Simulation summary

Calculations on SrGd₂O₄ (001) [Pnma] on a GaAs (110) [F4̄3m] substrate with r2SCAN+rVV10 with HSE06 band edges (remark: 4f levels left out) yield a valence offset (film less substrate) of -2.88 eV and a conduction offset (film less substrate) of 0.900 eV.
With r2SCAN+rVV10 with HSE06 band edges, we obtain for KNbO₃ (010) [Amm2] on a CaSnO₃ (001) [Pnma] substrate a valence offset (film less substrate) of 0.0607 eV and a conduction offset (film less substrate) of -0.857 eV.